{"compound": "orthorhombic ZrTi₃N₄Cl₄", "space_group": "Cmm2", "method": "vdW-DF-cx", "average electron effective mass [m_e]": 0.41}
{"compound": "orthorhombic Pb₃Se₂Te", "space_group": "Immm", "system": "-0.8% axial strain in the [010] direction", "method": "PBE", "remark": "doubtful", "average electron effective mass [m_e]": 0.14}